Computed values

β-Si3N4(0001) at surface densities of 6.0 Cl nm⁻² and 6.0 NH nm⁻², etch step (*N)2(*NH)SiCl + HF(g) + H2O(g) → (*N)(*NH)SiClF + *NH + H2O(g) (HF breaking the Si-N back bond (to *N), with H2O as the proton's relay), in-plane cell area of 1.50 nm²; HSE06-D3(BJ)//r²SCAN+rVV10 (remark: one edge is a state of the slab's back); calculated E_gap (thin slab, incl. surface states, before reaction) 4.97 eV; highest occupied level of the slab relative to the vacuum level before reaction -7.06 eV; slab LUMO energy vs. vacuum before the reaction step -2.09 eV; calculated electronic gap of the thin product slab (surface states included, no gas-phase products present) 4.98 eV; vacuum-aligned highest occupied level of the product slab, free of gaseous products -7.13 eV; lowest unoccupied orbital energy ε_LUMO of the slab relative to E_vac (post-step, any volatile product removed) -2.15 eV
amorphous Si2N2O with 1.7 NH2, 3.4 OH and 3.4 NH per nm², etch step (*NH)(*O)SiF2 + HF(g) + H2O(g) → (*NH)SiF3 + *OH + H2O(g) (HF breaking the Si-O back bond, with H2O as the proton's relay; once the site has reacted with 1 HF), at the Si that starts bonded to F at 1.58, F at 1.60, O at 1.62 and N at 1.68 Å, whose 1.62 Å bond breaks, 1.18 nm² cell; HSE06-D3(BJ)//r²SCAN+rVV10 (remark: its edge-sharing tetrahedra may be unusually reactive; one patch of a glass that a learned potential made; one site of one small amorphous model; the surface is metastable, as it has a lower form); calculated electronic gap of the thin product slab (surface states included, no gas-phase products present) 5.21 eV; vacuum-aligned highest occupied level of the product slab, free of gaseous products -6.75 eV; lowest unoccupied orbital energy ε_LUMO of the slab relative to E_vac (post-step, any volatile product removed) -1.54 eV
bare AlN(10-10), etch step CF3I(g) → CF2 (on 1 Al) + F (on 1 Al) + I (on 1 Al), where the CF2 is held only through its F, with no bond from its C to the surface (CF3I breaking its C-I bond), 0.93 nm² cell; HSE06-D3(BJ)//r²SCAN+rVV10; calculated E_gap (thin slab, incl. surface states, before reaction) 3.89 eV; highest occupied level of the slab relative to the vacuum level before reaction -6.34 eV; slab LUMO energy vs. vacuum before the reaction step -2.45 eV; calculated transition-state bandgap of the thin slab with surface states 1.58 eV
α-quartz SiO2(10-10) with 7.6 vicinal silanols per nm², etch step (*O)3Si(OH) + HF(g) + NH3(g) → (*O)3SiF + H2O(g) + NH3(g) (HF replacing OH, with NH3 as the proton's relay), 1.31 nm² cell; r²SCAN+rVV10 (remark: the saddle covers only a later part of the step); calculated transition-state bandgap of the thin slab with surface states 6.22 eV
(100)-oriented Si0.5Ge0.5 with a 2×1 surface whose dimer atoms each carry one Cl, etch step (*Si)GeCl3 + *Si-Cl → *Si-*Si + GeCl4(g), where the two that stay were already bonded before the step (GeCl4 leaving, with a neighbour's Cl; once the site has reacted with 2 HCl), reacting Ge initially has nearest neighbors Cl at 2.15, 2.15 and 2.15 Å and Si at 2.43 Å and loses its bond to the one at 2.43 Å, 1.22 nm² cell; HSE06-D3(BJ)//r²SCAN+rVV10 (remark: includes the strain of a crowded layer; its k-points omit Γ, so the gap may be too wide; may include the relief of strain in an etched pit; one random arrangement of the alloy); calculated electronic gap of the thin product slab (surface states included, no gas-phase products present) 1.51 eV; vacuum-aligned highest occupied level of the product slab, free of gaseous products -6.53 eV; lowest unoccupied orbital energy ε_LUMO of the slab relative to E_vac (post-step, any volatile product removed) -5.02 eV
otherwise chlorine-terminated Si(001)-2×1 surface, reaction GeH3SiH3(g) → GeH3* + SiH3* (dissociative adsorption) at the two atoms of one dimer (bare Si and bare Si), simulation cell of area 2.36 nm²; r²SCAN+rVV10 (remark: its k-points omit Γ, so the gap may be too wide); calculated energy gap of the unreacted thin slab including surface states 1.17 eV; calculated transition-state bandgap of the thin slab with surface states included 1.32 eV; calculated band gap of the thin slab with adsorbed products (surface states included) 1.85 eV
(2×1) Ge(100) with one hydrogen atom chemisorbed on each atom of the surface dimers, etch step (*Ge)GeH3 + *Ge-H → *Ge + *Ge + GeH4(g) (GeH4 leaving, with a neighbour's H; once the site has reacted with 2 H2), in-plane cell area of 1.28 nm²; r²SCAN+rVV10 (remark: its k-points omit Γ, so the gap may be too wide); calculated E_gap (thin slab, incl. surface states, before reaction) 1.49 eV; calculated transition-state bandgap of the thin slab with surface states 0.64 eV